DFT results

PBEsol+DMFT predicts that cubic perovskite BaNbO<sub>3</sub> (at 10 GPa) has a largest long-lived d-shell local moment in the paramagnetic state of 0.163 μB, a largest instantaneous d-shell magnetic moment of 1.481 μB and a quasiparticle mass enhancement of 1.208. r²SCAN+D3(BJ)-ATM predicts that LiZnSO<sub>4</sub>F (C2/c) has a volume of 10.9 Å^3/atom. r2SCAN meta-GGA gives AuAg<sub>2</sub> (Immm) a DOS near E<sub>F</sub> (about ±0.2 eV) of 0.242 states/eV per atom, a Fermi-surface average of v<sub>F</sub> of 12.87 10⁵ m/s, a G<sub>H</sub> of 29.98 GPa, a polycrystalline Young's modulus (Hill) of 83.03 GPa, a Hill-averaged Poisson ratio of 0.385 and a longitudinal sound speed in the polycrystalline material of 3.486 km s⁻¹. r2SCAN meta-GGA gives MnAlO3 (R-3) (remark: not the ground state) a DOS near E<sub>F</sub> (about ±0.2 eV) of 0.563 states/eV per atom, a spin polarization near E<sub>F</sub> of 100 % and a highest spin magnetic moment among all atomic sites of 3.587 μB.